Computed values

ScSnNbO6 in P42nm was studied in DFT-r2SCAN, where its electron occupation of the 4d subshell per niobium atom equals 2.4, its centre of gravity of the occupied Nb 4d states with respect to the top of the valence band equals -3.89 eV, its electron occupation of the 2p subshell per oxygen atom equals 5.0 and its centre of gravity of the occupied O 2p states with respect to the top of the valence band equals -2.45 eV. C14H8MnN8 in C2/c was studied in r²SCAN+rVV10, where its electron occupation of the 1s subshell per hydrogen atom equals 0.7 and its centre of gravity of the occupied H 1s states with respect to the top of the valence band equals -6.98 eV.